We ran r²SCAN+rVV10 on C₃₂H₁₆GeI₂N₈ (P1̄) and found that its electron effective mass at 12° from the b axis is 2.1 mₑ, its effective mass of electrons at an angle of 18° to the normal of the (100) plane is 6.4 mₑ and its electron effective mass along a direction 19° from [11̄1] is 14 mₑ.
When Ba₃Bi₂ (I4̄2d) is calculated with r²SCAN+rVV10, the ab-plane effective electron mass is 0.28 mₑ and the electron effective mass along [001] is 0.17 mₑ.
We ran r²SCAN+U on BaCoNbO₅ (C2/c) and found that its electron effective mass me* at 14° from a is 10 mₑ, its electron mass 14° off the ab-plane normal is 18 mₑ and its me* along b is 24 mₑ.
When K2TlNpS4 (P2/m) is calculated with r²SCAN+rVV10, the me* along b is 1.5 mₑ.
We ran DFT (r2SCAN) on SrGe₂O₅ (C2/c) and found that its electron mass 7° off the ab-plane normal is 0.34 mₑ, its me* along b is 0.35 mₑ and its electron effective mass me* at 7° from a is 0.38 mₑ.
We ran r²SCAN+U on Mg₂CrF₆ (P4₂/mnm) and found that its ab-plane effective electron mass is 3.6 mₑ.
We ran DFT (r2SCAN) on Na₄AgPd₃O₈ (C2/m) and found that its me* along b is 5.8 mₑ and its effective mass of electrons at an angle of 15° to the normal of the (100) plane is 22 mₑ.
When CaMgSnO4 (Imma) is calculated with DFT (r2SCAN), the me* along b is 0.31 mₑ, the electron effective mass along [001] is 0.37 mₑ and the electron effective mass me* along the a direction is 0.45 mₑ.
We ran r²SCAN+rVV10 on C6H4N4O3Zn (P21/c) and found that its electron effective mass me* along the a direction is 3.1 mₑ and its me* along b is 8.6 mₑ.
We ran r²SCAN+rVV10 on PTeS₃ (P2₁/c) and found that its electron effective mass along a direction 22° from [101] is 0.60 mₑ, its electron effective mass along a direction 8° from [101̄] is 2.4 mₑ and its me* along b is 4.5 mₑ.
We ran r²SCAN+rVV10 on Pa(HPO₃)₂ (P3̄m1) and found that its ab-plane effective electron mass is 3.7 mₑ.
When Rb₂CaEuSb₂ (P4̄m2) is calculated with r²SCAN+rVV10, the ab-plane effective electron mass is 1.1 mₑ and the electron effective mass along [001] is 0.49 mₑ.
When C12H20F2GeN2O2 (C2/c) is calculated with r²SCAN+rVV10, the me* along b is 2.4 mₑ, the electron effective mass me* at 5° from a is 5.1 mₑ and the electron mass 5° off the ab-plane normal is 10 mₑ.
When Pb₂Zr₃S₈ (C2/m) is calculated with r²SCAN+rVV10, the me* along b is 0.44 mₑ, the electron effective mass me* at 12° from a is 0.46 mₑ and the electron mass 12° off the ab-plane normal is 4.1 mₑ.
We ran r²SCAN+rVV10 on CoSeCl (P2₁/m) and found that its electron effective mass me* at 8° from a is 0.58 mₑ, its me* along b is 0.77 mₑ and its electron mass 8° off the ab-plane normal is 1.4 mₑ.
When C9H11ClN4 (P-1) is calculated with r²SCAN+rVV10, the electron effective mass at 3° from the b axis is 3.5 mₑ.